DFT results

[r²SCAN on r²SCAN+rVV10 geometries] adsorbate-free Pd (111) facet, Si atom (in C6H14NSi; bonded to N, and to 3 Pd of the surface) of reacted SiH3(NiPr2) (split into C6H14NSi (on Pd) and 3 × H (on Pd)), 0.95 nm⁻² coverage (remark: other products may be lower): initial-state Bader charge of Si (no core hole) = 1.97 e, Bader charge on Si in the core-hole state, including the charge of the hole = 1.05 e, core-hole-induced increase in the adsorbate's Bader electron count (overestimates CT) = 1.74
[r²SCAN on r²SCAN+rVV10 geometries] adsorbate-free Cu (110) facet, Si atom (in SiH3; bonded to 3 H, and to 5 Cu of the surface) of the adsorbed product of the step SiH4 → SiH3* + H*, 0.93 nm⁻² coverage (remark: the product may have lower forms): initial-state Bader charge of Si (no core hole) = 1.58 e, Bader charge on Si in the core-hole state, including the charge of the hole = 0.57 e, core-hole-induced increase in the adsorbate's Bader electron count (overestimates CT) = 1.07
[r²SCAN on r²SCAN+rVV10 geometries] amorphous HfO₂ bearing 6.7 fluorine atoms per square nanometer, Si atom (bonded to 4 F, and to O of the surface) of intact adsorbed SiF4, 0.84 nm⁻² coverage (remark: one small patch, and a learned potential made the glass; the surface is metastable, as it has a lower form; a bond of the surface opens): initial-state Bader charge of Si (no core hole) = 3.26 e, Bader charge on Si in the core-hole state, including the charge of the hole = 3.52 e, core-hole-induced increase in the adsorbate's Bader electron count (overestimates CT) = 0.34
[r²SCAN on r²SCAN+rVV10 geometries] Cl-terminated Si₀.₅Ge₀.₅(100)-(2×1) (one Cl per dimer atom), surface Si atom (bonded to 2 Si and Ge, and to O of the adsorbate; 3.4 Å below the adsorbate-free surface's top heavy atom) beside reacted N2O (split into N2 (with no bond to the surface) and O (on Si)), 0.82 nm⁻² coverage (remark: one random arrangement of the alloy; other products may be lower): initial-state Bader charge of Si (no core hole) = 1.01 e, Bader charge on Si in the core-hole state, including the charge of the hole = -0.05 e
[r²SCAN on r²SCAN+rVV10 geometries] clean Si-Co-Si trilayer-terminated CoSi₂(111), surface Si atom (bonded to 3 Co and 3 Si, and to Cl of the adsorbate; level with the adsorbate-free surface's top heavy atom; one of 2 alike) beside intact adsorbed AlMeCl2, 0.91 nm⁻² coverage (remark: at best metastable, as a reacted form is lower): initial-state Bader charge of Si (no core hole) = 0.79 e, Bader charge on Si in the core-hole state, including the charge of the hole = -0.14 e
[r²SCAN on r²SCAN+rVV10 geometries] α-quartz SiO₂(10-10) surface with vicinal silanols at 7.6 per square nanometre, Si atom (in C5H16NSi, which has no bond to the surface; bonded to N and 3 C) of reacted SiMe3(NMe2) (turned into C5H16NSi (with H from the slab, with no bond to the surface)), 0.76 nm⁻² coverage (remark: other products may be lower): initial-state Bader charge of Si (no core hole) = 2.84 e, Bader charge on Si in the core-hole state, including the charge of the hole = 2.00 e, core-hole-induced increase in the adsorbate's Bader electron count (overestimates CT) = 0.07
[r²SCAN on r²SCAN+rVV10 geometries] Ru(0001), with a full layer of H in fcc hollows, Si atom (in a molecule with no bond to the surface; bonded to 2 N and 2 C) of intact adsorbed SiMe2(NMe2)2, coverage 0.99 per nm² (remark: at best metastable, as a reacted form is lower): initial-state Bader charge of Si (no core hole) = 2.93 e
[r²SCAN on r²SCAN+rVV10 geometries] hydroxylated monoclinic ZrO2(-111), with 4.5 bridging OH per nm², Si atom (in ClH2Si; bonded to 2 H and Cl, and to 2 O of the surface) of the adsorbed product of the step O-H* + SiH2Cl2 → O-SiH2Cl* + HCl, coverage 0.75 per nm² (remark: the product may have lower forms): initial-state Bader charge of Si (no core hole) = 2.93 e, Bader charge on Si in the core-hole state, including the charge of the hole = 2.48 e, core-hole-induced increase in the adsorbate's Bader electron count (overestimates CT) = 0.52
[DFT (r2SCAN)] zircon-type HfSiO₄, Cu replacing Hf, charge -3, atom: Si with 4 O at 1.59 to 1.65 Å, 3.0 Å from the defect: ground-state partial charge on silicon from Bader analysis = 3.22 e, Δq_Bader(Si) relative to the pristine bulk = 0.01 e
[r²SCAN on r²SCAN+rVV10 geometries] Si(100)-(2×1), with one NH2 and one H on each dimer, and every NH2 on the same side of the row, Si atom (in ClH2Si; bonded to 2 H and Cl, and to N of the surface) of the adsorbed product of the step N-H* + SiH2Cl2 → N-SiH2Cl* + HCl, coverage 0.85 per nm² (remark: the product may have lower forms): initial-state Bader charge of Si (no core hole) = 2.80 e, Bader charge on Si in the core-hole state, including the charge of the hole = 2.25 e, core-hole-induced increase in the adsorbate's Bader electron count (overestimates CT) = 0.40
[r²SCAN on r²SCAN+rVV10 geometries] a-InGaZnO₄ functionalized with OH at 6.9 groups/nm², Si atom (in C4H11O3Si; bonded to 3 O, and to O of the surface) of the adsorbed product of the step O-Si(OEt)3* + H2O → O-Si(OH)(OEt)2* + EtOH (earlier: Si(OEt)4 binds at O-H and loses OEt as EtOH), 0.86 nm⁻² coverage (remark: one small patch, and a learned potential made the glass; the surface is metastable, as it has a lower form; the product may have lower forms): initial-state Bader charge of Si (no core hole) = 3.20 e, Bader charge on Si in the core-hole state, including the charge of the hole = 3.43 e, core-hole-induced increase in the adsorbate's Bader electron count (overestimates CT) = 0.27